Calculated properties

gaseous SiCl2(PMe3), name: dichloro(trimethylphosphine)silicon; ωB97M-V without VV10//ωB97X-D3(BJ) (remark: not checked against measurements); electronic contribution to the mean static polarizability 18.7 Å^3
α-cristobalite SiO₂(101) with 4.9 Q³ silanols/nm², C atom (in a molecule with no bond to the surface; bonded to 3 H and O) of intact adsorbed Hf(MeCp)2Me(OMe), at a coverage of 0.61/nm²; HSE06 ΔSCF on r2SCAN+rVV10 geometries (remark: not checked against measurements); core-level C 1s binding-energy shift (relative to C bonded to 3 H and O in gaseous Hf(MeCp)2Me(OMe)) -0.16 eV
tetragonal lead titanate in P4mm, interstitial Ta (Taᵢ); r2SCAN (remark: the spin is unsure; a lower state may be missing; the guest may have taken a host atom's site; this charge state isn't settled); μ_Ta in the PAW sphere at defect charge state q = +4 0.02 Bohr magnetons; μ_Ta in the PAW sphere at defect charge state q = +2 0.00 Bohr magnetons
β-Si₃N₄(0001) with 6.0 × 10¹⁴ cm⁻² OH and 6.0 × 10¹⁴ cm⁻² NH, reaction O-[C3H9Si]* + HfCl4 → O-HfCl3* + [C3H9Si]Cl at a full inhibitor layer of (dimethylamino)trimethylsilane (bound by SiMe3(NMe2) + H* → SiC3H9* + C2H7N; 2.0 per nm²), less one molecule per cell,, A = 1.50 nm², P = 10 Pa; transition-state theory on optB88-vdW//r2SCAN+rVV10 (remark: not checked against measurements; the slab has a lower form; with estimated vibrations); log10(k/s⁻¹) from the adsorbed state at 250 °C -20.5